Computed values

PBEsol run on Mg3ZnGa2P2N8 in P1 finished: longitudinal speed of sound in a polycrystal = 8.190 km/s, transverse speed of sound in a polycrystal = 4.529 km/s, elastic Debye temperature = 677.7 K
PBEsol run on CaLa3Fe4O12 in Pm, neutral O vacancy (site 1 of 8), 40-atom cell, from the pure elements (remark: doubtful) finished: formation energy = 3.42 eV
PBEsol run on YMoN3 in Cmcm, sulfur on the nitrogen site (3-fold site), 16.7% S finished: computed gap between filled and empty levels = 0.000 eV
HISS run on Sr2IrPt3Ga4 in C222 finished: density of states within about 0.4 eV of the Fermi level = 0.314 states/eV per atom
r2SCAN run on AgAu3C4N4S4 in P1 finished: mean distance from Au to its nearest neighbour = 1.995 Å
LDA run on La2BiTe in I4_1/amd finished: density of states within about 0.2 eV of the Fermi level = 0.539 states/eV per atom
r2SCAN run on ZnCN2 in I-42d, (110) surface, 6.2 Å film (remark: doubtful: the cells may differ in a second way, such as a distortion that only some of them made, so their differences needn't come from the stated change) finished: computed smallest direct gap = 4.409 eV
HSE06 run on Mg2Cd3HgTe6 in P-4m2, neutral vacancy on the tellurium sublattice (site 2 of 3), 24-atom cell, from the pure elements (remark: doubtful: it includes the strain energy of another functional's geometry) finished: formation energy = 3.10 eV